BiAs3Se6 (space group P2_1/m, monoclinic), ε_biax = +1.5% in the (001) plane | DFT (r2SCAN) | calculated Eg^dir 0.857 eV
La2TaNbN4O2 (space group Pm, monoclinic), at the lattice parameters of Y2TaNbN4O2 | DFT (r2SCAN) | hole effective mass (harmonic mean over directions) 1.229 m_0
Rb4PtAs2 (space group R-3m, rhombohedral), at 6 GPa | DFT (r2SCAN) | unit cell dimension a 5.481 Å | lattice parameter c 25.70 Å | ρ_calc 5.117 g cm⁻³ | average nearest-neighbor distance ⟨dNN⟩ 2.855 Å | minimum first-shell coordination distance d_min of Pt 2.314 Å | maximum distance from Pt to its first-shell neighbors 2.314 Å
Ba2IrPtIn4 (space group Amm2), +2% uniaxial strain along [010], other dimensions held | DFT (r2SCAN) | E_strained − E_unstrained 3.366 meV/atom | applied uniaxial stress (σ > 0 for tension) 2.100 GPa
La6GdSe8 (space group Fm-3m, cubic), ε_biax = -1.2% in the (001) plane | hybrid DFT (HSE06) (remark: doubtful) | near-EF spin polarization 7.98 %
Zr4Ti4Ag3Hg (space group I4mm, tetragonal) | r2SCAN+SOC | mean atomic volume 19.4 Å^3/atom
strontium iron niobate (space group C2/m, monoclinic) | DFT (PBEsol) (remark: not the ground state) | ΔEf -2.61 eV atom⁻¹
boron subarsenide (B6As), shear strain of +0.75% between the [0001] and [11-20] directions | DFT (PBEsol) (remark: doubtful) | hole effective mass (harmonic mean over directions) 0.749 m_0
W2MoSiC4 (space group P3m1), -3% biaxial strain in the (0001) plane | PET-OMat-S (machine-learned potential) | mean atomic volume 11.8 Å^3/atom
AgAlSTe (space group C2, monoclinic), C2 ordering | DFT (r2SCAN) | total-energy difference E − E(ordered I212121) 9.923 meV/atom
carbon dioxide (space group P4_2/mnm, tetragonal), input structure in space group P42/mnm | HSE06+D3 | calculated bandgap 8.32 eV
LiYCr2O6 (space group Pmn2_1, orthorhombic) | PBE+U | ΔEf -2.55 eV atom⁻¹
HfTiS3Se (space group Pm, monoclinic) | HSE06+D3 | unit cell dimension a 6.021 Å | b-axis lattice constant 3.538 Å | lattice parameter c 6.124 Å | ρ_calc 5.110 g cm⁻³ | average nearest-neighbor distance ⟨dNN⟩ 2.465 Å | conventional-cell β 90.10 °
Ga4B3As7 (space group R3, rhombohedral) | DFT-LDA (remark: doubtful: it includes the strain energy of another functional's geometry) | ΔEf -0.08 eV atom⁻¹
MnCr2SiSe6 (space group R3, rhombohedral), ε_biax = -2% in the (0001) plane | DFT (r2SCAN) | maximum local spin moment 4.372 μB | E_strained − E_unstrained 7.574 meV/atom | half-trace of the in-plane stress tensor (compression negative) -3.010 GPa
Ba4Cu2S5O (space group C2/m, monoclinic) | DFT (PBEsol) (remark: doubtful) | hole effective mass (harmonic mean over directions) 0.227 m_0
CdHg3STe3 (space group Amm2, orthorhombic) | N12 (remark: without LO-TO splitting) | ω_max(Γ) 212 cm⁻¹
rock-salt NaCl (space group Fm-3m), +2.25% biaxial strain in the (110) plane | HSE06@PBE | calculated Eg^dir 6.260 eV; vs experiment: unstrained NaCl (Fm-3m): band gap 8.97 eV
CsBH2F2 (space group P-4m2, tetragonal), Pmm2 configuration, 67% heteroatomic pairs | hybrid DFT (HSE06) | ΔEf -1.72 eV atom⁻¹
AgCu8 (space group R-3, rhombohedral) | DFT (r2SCAN) | mean atomic volume 12.2 Å^3/atom
Ba2LaSbO6 (space group R-3, rhombohedral), ε_biax = -0.5% in the (0001) plane | DFT (PBEsol) | unit cell dimension a 6.084 Å | lattice parameter c 14.81 Å | ρ_calc 6.626 g cm⁻³ | average nearest-neighbor distance ⟨dNN⟩ 2.181 Å | minimum first-shell coordination distance d_min of O 2.005 Å | maximum distance from O to its first-shell neighbors 2.005 Å
Hf6ZnBi2 (space group P-62m, hexagonal) | PET-MAD-S 1.6 (machine-learned potential) | elastic constant C44 66.24 GPa | polycrystalline Poisson's ratio ν (Hill average) 0.288 | longitudinal wave velocity of the polycrystalline aggregate 3.686 km/s | vt (polycrystal) 2.012 km/s | θD from the mean sound velocity 238.6 K
LaFe2BiO6 (space group R-3, rhombohedral) | PET-OMat-S (machine-learned potential) (remark: not the ground state) | wavenumber of the lowest-lying optical phonon at the Brillouin zone centre (negative if imaginary) 56.81 cm⁻¹
C2H4N2S2 (space group P2_1/c, monoclinic) | DFT (r2SCAN) | electron band mass 1.26 m_0